GeP4S7 (P-3m1) was studied in r2SCANh, where its calculated smallest direct gap equals 0.597 eV.
C₁₄H₂₆PdO₆ (No. 2) was studied in HISS, where its calculated smallest direct gap equals 4.633 eV.
Cs3NaTe4 (Immm) (+1.6% uniaxial strain along [001], other dimensions held) was studied in SCAN+rVV10, where its calculated smallest direct gap equals 0.980 eV.
As₂CsKSn₂ (No. 156) was studied in DFT-HSE06, where its calculated smallest direct gap equals 0.696 eV and its hole mass (harmonic mean over directions) equals 0.309 m_e.